Q: What does HSE06 give for Ti on Hf's site next to interstitial Li in monoclinic HfO2 in P21/c (net spin 0 μB at charge +1 and 1 μB at charge 0) (remark: such values missed their lab check)?
A: The FWHM at 0 K of the luminescence from electron capture by a centre of charge +1 is 0.56 eV.

Task: estimate the ωB97M-V//ωB97X-D3(BJ) result for gaseous Mn(PH2)Cp.
Answer: ground-state spin multiplicity 6

Task: estimate the rev-vdW-DF2 result for Al(CH3)2Cl adsorbed on Al/Co-terminated CoAl(110) precovered with 3.3 PF3 per nm² (0.91 nm² cell) (remark: this method missed its lab check on clean surfaces; an adsorbate has partly split; an adsorbed state may be short-lived; it may split as it lands).
Answer: change in adsorption energy relative to the clean surface (positive = weaker binding) 0.29 eV

Task: estimate the HSE06 result for the B-In pair (B_Ga–In_Ga) in α-gallium mononitride (charge +1, spin 1/2, about C1 symmetry, nucleus: N with 4 Ga at 1.95 Å, 2.97 Å from the atom with the most spin).
Answer: ¹⁴N Fermi contact hyperfine constant 4.44 MHz, dipolar hyperfine coupling T of ¹⁴N (A∥ = A_iso + 2T) 2.56 MHz, C_Q(¹⁴N) 0.23 MHz, η_Q 0.20, Voronoi atomic spin population ρ 0.044 electrons and s-orbital spin population in the atom's PAW sphere 0.002 electrons

Task: estimate the PBEsol (partly with r2SCAN force constants) + T-matrix result for Ni at an interstitial site in 3C-carborundum in F4̄3m, cubic (neutral) (remark: not checked against measurements).
Answer: first (lowest) phonon-scattering resonance frequency, from phase shifts, whether sharp or broad 5.0 THz

Task: estimate the PBEsol result for O migration along the N-terminated Rh(111)/TiN(111) coincidence interface (matched at 16:13 surface cells, rotated by 13.9°, TiN strained by -0.4% and -0.4%) (remark: the same calculation in r2SCAN missed its lab check; an idealized interface; metastable, as the host can rebuild around the defect).
Answer: segregation energy, E_seg, with respect to the most stable bulk site in Rh (negative for attraction) -1.26 eV

Task: estimate the PBE0-D3(BJ)//ωB97X-D3(BJ) result for the gas-phase dissociative ionization e⁻ + LaCl2(NHtBu) → LaCl2 + NHtBu⁺ (rearranged) + 2 e⁻ (remark: not checked against measurements).
Answer: thermochemical reaction threshold ΔE(0 K) 8.82 eV

Q: What does LDA give for polar orthorhombic (Pca21) HfO2 with Ho on 12.5% of the cation sites and compensating vacancies on 3.12% of the O sites (stress-free, one quasi-random Hf28Ho4O62 cell, uniform polarization reversal through the tetragonal structure) (remark: not checked against measurements)?
A: The polarization reversal barrier is 32.1 meV per formula unit, the energy difference between the reversed and initial states at fixed dopant positions is 31.5 meV per formula unit and the P_sp (half the switching charge along c) is 38.3 μC cm⁻².